Simulation summary

bare Ru(0001), trichloro(cyclopentadienyl)hafnium adsorbed on a full inhibitor layer of butanethiol (bound by BuSH → C4H9S* + ½ H2; 5.7 per nm²), less one molecule per cell,, 1.57 nm² cell by rev-vdW-DF2//r2SCAN+rVV10 (remark: not checked against measurements) → molecular adsorption energy (negative if bound) -0.46 eV
amorphous Si3N4 with 4.3 NH2 and 4.3 NH per 100 Å² of surface, RuO4 adsorbed on a full inhibitor layer of octylphosphonic acid (bound by OctPO3H2 + NH2* → PC8H18O3* + NH3; 4.3 per nm²), less one molecule per cell,, supercell area of 1.16 nm² by rev-vdW-DF2//r2SCAN+rVV10 (remark: not checked against measurements; one patch of a glass that a learned potential made; the reference layer relaxed to a lower form; the slab has a lower form) → molecular adsorption energy (negative if bound) -0.30 eV
SiOCH model surface of methylated a-SiO2 (2.8 Si-CH3/nm², 1.4 OH/nm²), pentakis(dimethylamido)tantalum adsorbed, supercell area of 1.45 nm² by HSE06-D3(BJ)//r2SCAN+rVV10 (remark: not checked against measurements; one patch of a glass that a learned potential made; the slab may have a lower form) → molecular adsorption energy (negative if bound) -1.04 eV
bare W(110) slab, (cyclopentadienyl)trimethoxohafnium adsorbed on a full inhibitor layer of (dimethylamino)trimethylsilane (bound by SiMe3(NMe2) → SiC5H14N* + ½ H2; 2.0 per nm²), less one molecule per cell,, supercell area of 1.48 nm² by r2SCAN+rVV10 (remark: not checked against measurements) → molecular adsorption energy (negative if bound) -3.25 eV
amorphous Al2O3 with 7.2 OH per nm², MoCl5 adsorbed on a full inhibitor layer of dichlorodimethylsilane (bound by SiMe2Cl2 + H* → SiC2H6Cl* + HCl; 3.6 per nm²), 1.11 nm² cell by optB88-vdW//r2SCAN+rVV10 (remark: not checked against measurements; one patch of a glass that a learned potential made; the slab has a lower form) → molecular adsorption energy (negative if bound) -0.67 eV
amorphous HfO2 with a surface F density of 6.7 nm⁻², RuO4 adsorbed, supercell area of 1.19 nm² by rev-vdW-DF2//r2SCAN+rVV10 (remark: not checked against measurements; one patch of a glass that a learned potential made; the slab has a lower form) → molecular adsorption energy (negative if bound) -0.76 eV
bare Mo(110) slab, N,N-dimethylaniline adsorbed, supercell area of 1.12 nm² by RPBE//r2SCAN+rVV10 (remark: not checked against measurements) → molecular adsorption energy (negative if bound) -0.96 eV
TiN(111), with a full layer of O in the places of the next N, and H on one O in three, pentakis(dimethylamido)tantalum adsorbed, 0.93 nm² cell by r2SCAN+rVV10 (remark: not checked against measurements) → molecular adsorption energy (negative if bound) -1.12 eV